Computed values

Formula	Symmetry	Case	Theory	Remark	Result
Ir3Ge	Pm-3m, #221	lattice parameters set to Ni3Ge values	GGA-PBEsol	-	elastic stiffness coefficient c44 443.7 GPa; VRH Poisson's ratio 0.354; polycrystalline P-wave velocity 7.457 km/s; v_t (polycrystal) 3.548 km/s; elastic Debye temperature θ_D 534.9 K
Ir5Co7	P3m1, #156	-	MACE-MPA-0 (machine-learned potential)	not the ground state	elastic stiffness coefficient c44 103.8 GPa; VRH Poisson's ratio 0.289; polycrystalline P-wave velocity 5.508 km/s; v_t (polycrystal) 3.001 km/s; elastic Debye temperature θ_D 427.2 K
CaMgRh2Si2	P-3m1, #164	-	PET-OMat-S (machine-learned potential)	-	elastic stiffness coefficient c44 38.74 GPa; VRH Poisson's ratio 0.257; polycrystalline P-wave velocity 5.441 km/s; v_t (polycrystal) 3.114 km/s; elastic Debye temperature θ_D 394.6 K
Fe7Pt2Pd5	P4/mmm, #123	-	PET-OMat-S (machine-learned potential)	-	elastic stiffness coefficient c44 100.5 GPa; VRH Poisson's ratio 0.279; polycrystalline P-wave velocity 4.786 km/s; v_t (polycrystal) 2.650 km/s; elastic Debye temperature θ_D 366.0 K
Ca2ZrPt7P3	I-4m2, #119	-	SevenNet-l3i5 (machine-learned potential)	-	elastic stiffness coefficient c44 30.63 GPa; VRH Poisson's ratio 0.403; polycrystalline P-wave velocity 4.015 km/s; v_t (polycrystal) 1.619 km/s; elastic Debye temperature θ_D 209.8 K
Y3ZnN	P4/mmm, #123	-	SevenNet-0 (machine-learned potential)	-	elastic stiffness coefficient c44 20.27 GPa; VRH Poisson's ratio 0.345; polycrystalline P-wave velocity 4.116 km/s; v_t (polycrystal) 2.002 km/s; elastic Debye temperature θ_D 240.7 K
TiTaCr2C4	R-3m, #166	-	PET-OMat-S (machine-learned potential)	-	elastic stiffness coefficient c44 164.9 GPa; VRH Poisson's ratio 0.253; polycrystalline P-wave velocity 7.333 km/s; v_t (polycrystal) 4.220 km/s; elastic Debye temperature θ_D 653.3 K
infinite-layer YNiO2	P4/mmm	-	r²SCAN	doubtful	elastic stiffness coefficient c44 37.99 GPa; max. atomic spin moment m_s 0.868 μ_B; VRH Poisson's ratio 0.308; polycrystalline P-wave velocity 6.538 km/s; v_t (polycrystal) 3.444 km/s; elastic Debye temperature θ_D 507.3 K